Crystal  Case  Method  Lattice parameter a [Å]  Length of lattice vector c [Å]  Average nearest-neighbor distance at the 12-coordinate dopant site [Å]  Volume change per atom [%]
hcp Cd  gold on a lattice site (Au_Cd), 1 out of 36  GGA-PBEsol  2.924  5.616  3.042  -1.100